DFT results

crystal, case, functional, remark, smallest-magnitude principal value of the ²⁷Al hyperfine tensor [MHz], principal ²⁷Al hyperfine coupling of second-largest magnitude [MHz], aluminum-27 A-tensor principal value with the largest magnitude [MHz]
α-alumina, "Mg substituting for Al complexed with Ge substituting for Al (Mg_Al–Ge_Al), charge +1, spin 1/2, about C1 symmetry, nucleus: Al with 6 O at 1.83 to 2.01 Å, 1.85 Å from the atom with the most spin", HSE06, "HSE06, which gave the structure, may spread the hole too far; the isotropic part lacks core polarization", -20.0, -22.7, -23.3
aluminum nitride, "Ti substituting for Al complexed with Be substituting for Al (Ti_Al–Be_Al), charge -1, spin 1/2, about Cs symmetry, nucleus: Al with 4 N at 1.85 to 1.90 Å, 3.22 Å from the atom with the most spin, mean of 2 alike", HSE06, the isotropic part lacks core polarization, 7.32, 8.13, 10.3